Computed values

Crystal & Symmetry & System & Method & Formation enthalpy [eV] \\
\hline
Ti$_4$RhCo intermetallic & P4/mmm & Va$_\text{Rh}$ (q = 0), 24-atom supercell, referenced to the pure elements & PET-OMat-S (machine-learned potential) & 2.6 \\